DFT-r2SCAN run on Na5CuN2 (I4/mmm), +1% uniaxial strain along [001] finished: lattice constant a = 6.701 Å, lattice constant c = 8.247 Å, density = 1.852 g/cm³, mean distance to the nearest neighbour = 2.168 Å, shortest distance from Na to its first shell of neighbours = 2.269 Å, longest distance from Na to its first shell of neighbours = 2.378 Å